Computed values

Sn on In's site next to a vacancy of In in bixbyite In2O3 [Ia-3] was studied in r2SCAN meta-GGA (remark: the host may rearrange around Sn_In–v_In(+1)), where its (−2/+1) thermodynamic transition level above the valence band edge equals 1.04 eV.

The (101) facet of tetragonal AgIn$_3$As$_2$Te$_2$ [P$\bar{4}$m2] (As-terminated, with In and Te beneath) was studied in r²SCAN+rVV10, where its work function Φ equals 5.46 eV.